Calculated properties

1. amorphous Si3N4 with 4.3 NH2 and 4.3 NH per nm² versus amorphous SiO2 with 4.1 OH per nm², initial uptake of (1,3-cyclohexadiene)(p-cymene)ruthenium with no inhibitor, precursor at 10 Pa: transition-state theory on rev-vdW-DF2//r²SCAN+rVV10 (no better than guessing on published processes) (remark: this method missed its lab check on sticking probabilities; first steps on ideal surfaces, not a film's selectivity; one patch of a glass that a learned potential made; the limits are for a further step that takes 1 s or no time; the slab has a lower form; this approach missed its lab check on selectivity; uptake on Si3N4 may be too low; uptake on SiO2 may be too low) lower limit of log10(uptake rate on Si₃N₄ / uptake rate on SiO₂) at 150 °C -15.7, lower limit of log10(uptake rate on Si₃N₄ / uptake rate on SiO₂) at 250 °C -15.0, lower limit of log10(uptake rate on Si₃N₄ / uptake rate on SiO₂) at 350 °C -14.5, log10(r_Si₃N₄/r_SiO₂) upper bound (150 °C) -3.1, log10(r_Si₃N₄/r_SiO₂) upper bound (250 °C) 0.5, log10(r_Si₃N₄/r_SiO₂) upper bound (350 °C) 2.1